At the N12 level, tetragonal CeNiB4 [I4/mmm, tetragonal] shows an electronic DOS in a window of about ±0.4 eV centered on the Fermi energy of 1.175 states/eV per atom. At the GAM level, the (110) surface of AgInSn [F-43m] (11.7 Å film) shows an electronic DOS in a window of about ±0.2 eV centered on the Fermi energy of 0.496 states/eV per atom.